Simulation summary

Ga2NAs in R3m by PBEsol+D3(BJ) (remark: doubtful: it includes the strain energy of another functional's geometry) → ΔE relative to Pmn21 154.2 meV atom⁻¹